Calculated properties

Formula, Symmetry, Theory, Result
CuC5NH5Cl3, P-1, r2SCAN+rVV10, energy above the ground-state hull 156 meV/atom; cohesive energy 4.51 eV atom⁻¹; calculated density 2.30 g/cm³
stannite copper zinc silicon selenide, -, r2SCAN meta-GGA, "electron effective mass mn* (density of states) 0.13 m_e; 300 K effective density of conduction-band states NC 1.2e+18 per cm³; energy offset of the second conduction band from the first 0.99 eV; hole effective mass 0.72 m_e; m*_DOS,h 1.4 m_e; effective valence band density of states (300 K) 4.3e+19 per cm³"